Computed values

polar orthorhombic (Pca21) HfO$_2$ with Y on 12.5% of the cation sites and W on 6.25% of the cation sites, stress-free, one quasi-random Hf26Y4W2O64 cell by DFT-PBEsol → mean static relative permittivity at constant strain 24.1, static dielectric tensor component ε$_{11}$ at fixed strain, with 1 along the long axis a 20.6, ε$_{22}$^S (static) 27.3, static dielectric constant along the polar c axis at fixed strain 24.4
7-cation-layer free-standing (0001) slab of hexagonal wurtzite ZnO (P63mc), 2×2 cell, with 2 × (OH⁻ added on the positive face and H⁺ added on the negative face), doped with 2 N for O and 1 O vacancy per 36 Å² cell, dopants in the middle layers by r²SCAN+rVV10 (remark: not checked against measurements) → mean bond-vector displacement upon doping in cation plane 7, counted from the positive polarization face 0.03 Å